Compound	Space group	System	Theory	WF [eV]
Sc₃RhGa₃Ge₂ (0001)	No. 189	terminated by Sc₃Rh over Ga₃Ge₂	r²SCAN	3.96